Simulation summary

compound; space group; theory; remark; bulk over shear modulus; longitudinal sound speed [km/s]; transverse sound speed [km/s]; mean sound speed [km/s]; Debye temperature [K]; minimum lattice thermal conductivity [W/(m K)]
Mo3Rh2Ir3; Immm; r2SCAN meta-GGA; metallic, and in good metals electrons carry most of the heat; 1.86; 5.97; 3.34; 3.72; 454; 1.2